Simulation summary

- I adatom on the Si-terminated (011) facet of RhSi in the MnP structure type, with lattice parameters b < a < c and 8.8 Cl atoms per nm² preadsorbed, 1.58 nm² cell: RPBE//rev-vdW-DF2 (remark: the same calculation in rev-vdW-DF2 missed its lab check on clean surfaces) adsorption energy, with more negative values meaning stronger binding -0.99 eV, E_ads − E_ads(clean surface), positive if weaker 0.92 eV
- Al diffusion along the coincidence interface of Rh(111) with Al-terminated α-Al2O3(0001), matched at 3:1 surface cells, rotated by 30°, Al2O3 strained by -2.2% and -2.2%: RPBE (remark: the same calculation in r2SCAN missed its lab check; an idealized interface; the cell's two interfaces act on each other across the thin layer) segregation energy relative to the most stable site in bulk Rh (negative = favourable) -0.35 eV